We ran PBEsol on r²SCAN+rVV10 geometries on Mg in place of Al paired with Hf in place of Al at the 180° domain wall on (11-20) in wurtzite AlN (the armchair inversion boundary, charge 0, defect at (0.333, 0.667, 0) and (-0.333, 0.333, -0.5) of the non-polar parent's cell, one defect per 107 Å² of wall) (remark: not checked against measurements) and found that its defect binding energy at the domain wall, where positive values favour binding is 0.038 eV and its energy difference between the two domains (absolute value) is 0.067 eV.
We ran transition-state theory on ωB97M-V//PBE0-D3(BJ) on the gas-phase reaction Bi(OEt)3 + H2O → Bi(OH)(OEt)2 + EtOH (remark: not checked against measurements; the barrier from the reactants' complex may be much higher) and found that its log10(k′/s⁻¹), with k′ the pseudo-first-order rate constant at 100 Pa co-reactant and 200 °C is -0.3, its log10(k′/s⁻¹), with k′ the pseudo-first-order rate constant at 100 Pa co-reactant and 300 °C is 0.0 and its log10(k′/s⁻¹), with k′ the pseudo-first-order rate constant at 100 Pa co-reactant and 400 °C is 0.3.
When the gas-phase dissociative electron attachment e⁻ + BFI → BF + I⁻ is calculated with CCSD(T)//ωB97X-D3(BJ) (remark: not checked against measurements), the thermochemical onset at 0 K is -1.84 eV.
When the etch step *ZnF + HCl(g) → *ZnF-Cl + H (on 1 F) (HCl splitting its H-Cl bond) on fluorinated wurtzite ZnO(0001), with 5.6 bridging F per nm² (O–Zn = 1.94/2.01/2.04/2.05 Å for one O of the site before the step, 1.08 nm² supercell) is calculated with rev-vdW-DF2//r²SCAN+rVV10 (remark: not checked against measurements; other bonds change too; the polar slab has an unscreened field), the energy of the same dissociation (from the separated reactants to its lowest product found, which may be bonded otherwise than in the equation) is -1.23 eV.
We ran HSE06 on Sn on Si's site in alpha-quartz SiO2 (space group P3221) (charge -1, spin 1/2, about C1 symmetry, nucleus: O with 2 Si at 1.60 to 1.64 Å, 3.31 Å from the atom with the most spin) (remark: a lower, rearranged state exists) and found that its principal component of A(¹⁷O) with the smallest absolute value is -14.8 MHz, its principal component of A(¹⁷O) with the second-largest magnitude is -14.9 MHz, its principal component of A(¹⁷O) with the largest absolute value is -18.6 MHz and its A$_{iso}$^core(¹⁷O) is 0.51 MHz.
We ran HSE06 on near-interface oxygen vacancy in a-HfO$_{2}$/a-Al$_{2}$O$_{3}$ (interface 2, depth 5.2 Å into a-HfO$_{2}$, 4 hafnium neighbors) (remark: one site in one model; a lower structure may be missing; this method missed its lab check; includes rebonding) and found that its ΔQ (+2/0) is 17.1 amu^½ Å.
When La$_{4}$C$_{2}$Cl$_{5}$ (space group Immm) (structure optimized with r2SCAN, axes chosen so that c > b > a) is calculated with HSE06 (remark: without dispersion, so weakly bound layers or chains may lie too far apart), the ballistic conductance per unit area across the (111) plane is 0.188 ×10¹⁵ S/m².
When the reaction Hf(NEtMe)4 → Hf(NEtMe)3* + NEtMe* (Hf(NEtMe)4 = tetrakis(ethylmethylamido)hafnium) at a full inhibitor layer of trimethoxy(propyl)silane (bound by Si(nPr)(OMe)3 → SiC6H15O3* + ½ H2; 1.9 per nm²) on pristine Ru(0001) (surface cell area 1.57 nm²) is calculated with r²SCAN+rVV10 (remark: the inhibitors move aside, over an unknown barrier), the reacting Hf-N distance at the transition state is 3.34 angstrom and the reacting N-Ru distance at the transition state is 2.13 angstrom.
We ran CCSD(T)//ωB97X-D3(BJ) on the reaction MoOFCl(g) + e⁻ → MoOF⁺(g) + Cl(g) + 2e⁻ (remark: not checked against measurements; some of this molecule's thresholds have a large triples correction) and found that its thermochemical onset at 0 K is 12.82 eV.
When the reaction CH2NH* → CHNH* + H* on Al-terminated γ-TiAl(110) is calculated with RPBE//rev-vdW-DF2, the activation energy (E$_{a}$) relative to the adsorbed reactant state is 0.31 eV and the apparent activation energy relative to the gas-phase reactant is -0.40 eV.
When V_O with added H near the a-HfO$_{2}$/a-InGaZn$_{4}$O$_{7}$ interface (a-HfO$_{2}$ side of interface 1, d = 1.0 Å) is calculated with HISS (remark: one site in one model; the defect moves or rebonds away from this site; a lower structure may be missing; the passivant doesn't stay bonded at the defect; includes a wider rearrangement of the stack; its depth differs with its charge; not checked against measurements), the energy gain on capture of a free H atom (positive if bound), Fermi level at the a-InGaZn$_{4}$O$_{7}$ valence band maximum is 5.78 eV, the binding energy of H relative to a free H atom (positive if bound), Fermi level at midgap of amorphous InGaZn$_{4}$O$_{7}$ is 4.08 eV and the H binding energy with E$_{F}$ at the conduction band edge of a-InGaZn$_{4}$O$_{7}$ (free-atom reference, positive = bound) is 2.38 eV.
We ran PBEsol on HSE06 geometries on an O vacancy (charge 0; 2.8 Å into the amorphous In3GaZn2O8 from the interface; nearest its centre are Zn at 1.5 Å, In at 2.2 Å and Zn at 2.4 Å) in a stack of amorphous Al$_{2}$O$_{3}$/amorphous In$_{3}$GaZn$_{2}$O$_{8}$ heterostructure (remark: atoms' shifts narrowly missed their lab check; one small model of the interface; includes a wider rearrangement of the stack) and found that its change in O 1s binding energy on introducing the defect (initial-state model, single-atom value, 3rd highest among 3 kinds of site 3.1 Å from the defect centre) is -0.23 eV, its defect-induced chemical shift of the oxygen 1s binding energy (initial state, one atom, 2nd highest value among 3 environments at 3.1 Å from the defect centre) is -0.09 eV, its defect-induced O 1s XPS binding energy shift in the initial-state approximation for the one atom of the highest-valued of 3 types located 3.1 Å from the center of the defect is 0.06 eV, its initial-state Ga 2p BE with the defect minus that without it, for one atom 3.1 Å from the defect center is 0.27 eV, its initial-state O 1s BE with the defect minus that without it, for one atom 3.3 Å from the defect center is 0.10 eV and its initial-state In 3d BE with the defect minus that without it, for one atom 3.4 Å from the defect center is 0.00 eV.
We ran PBEsol on layered hexagonal phase of GaN with a scandium cation fraction of 25%, constrained to stay flat (Ga$_{36}$Sc$_{12}$N$_{48}$ SQS supercell, one configuration, coherent with wurtzite (0001) at 0% biaxial strain) (remark: not checked against measurements) and found that its cell parameter a is 3.268 angstrom and its cell parameter c is 4.884 angstrom.
We ran B3LYP-D4/C-PCM on the second intermediate in the aqueous cleavage of the Si-N bond of Si(NHSiH3)(NH2)2-NHSiH3 (a cluster model of silicon nitride) by HF (3 further explicit waters, etchant at 1 mol/L, associative path; at this point: adduct) and found that its Si–N distance to the leaving group is 1.880 angstrom, its length of the new Si-F bond is 1.729 angstrom and its new bond–leaving group bond angle is 88 °.
When an O atom (bonded to 1 In and 2 Ga at 1.82 to 2.36 Å) in amorphous In-Ga-Zn oxide (In:Ga:Zn = 1:3:2) (defect-free, quenched sample 4) is calculated with r²SCAN with semicore states (remark: such values missed their lab check; a learned potential made the glass; the sign means little, as η is near 1), the ¹⁷O quadrupolar coupling constant C_Q is -4.76 MHz.
When an In atom (bonded to 5 O and 1 H; to 6 O without the defect; 2.00 Å from the defect) at an O vacancy holding one H (charge -1; as H on metal; the missing O was bonded to 3 In and 1 Zn; nearest metals In at 1.7 Å, In at 2.3 Å, In at 2.5 Å, In at 2.5 Å and Zn at 3.5 Å) in amorphous In-Zn oxide (In:Zn = 1:1) is calculated with LAK on r²SCAN geometries (remark: such values missed their lab check, which had only other elements; a learned potential made the glass; it may ionize in a larger cell; metals trap two of the electrons, and in HSE06 such forms are almost never as stable as charge +1), the ¹¹⁵In quadrupolar coupling constant C_Q is 122 MHz.